First-principles data

Calculations on YPtZn (space group Cmcm) with r²SCAN yield an avg. Bader vol. (Y) of 15.1 Å3, an avg. Bader vol. (Pt) of 27.0 Å3 and an avg. Bader vol. (Zn) of 16.0 Å3.